DFT results

The band of the symmetric C-H stretch of CH3 bonded to C (the lower in wavenumber of 2 such; one mode per cell) at the reacting site before the step (O)2Hf(NEtMe)2* + H2O → (O)2Hf(NEtMe)(OH)* + HNEtMe (earlier: Hf(NEtMe)4 binds at O-H and loses NEtMe as HNEtMe, then the grafted group loses NEtMe as HNEtMe to another O-H) on a-SiO2 terminated by OH at an areal density of 4.1 nm⁻² (lateral cell size 1.5 nm²) was studied in rev-vdW-DF2 (remark: such values missed their lab check in r2SCAN+rVV10; one small patch, and a learned potential made the glass), where its harmonic frequency equals 2915 cm⁻¹.